{"compound": "copper(I) bromide-IV", "method": "optB88-vdW", "lowest ω_opt(Γ) (< 0 if imaginary) [cm-1]": 62.23}